Calculated properties

When the point defect W_Si in 3C-SiC (defect charge of +2) is calculated with r²SCAN + T-matrix (remark: not checked against measurements; the defect's scattering is probably a little low; a charged defect's resonance can depend on the cell's size), the lowest resonant phonon-scattering frequency, sharp or broad, from the scattering phase shifts is 4.2 THz.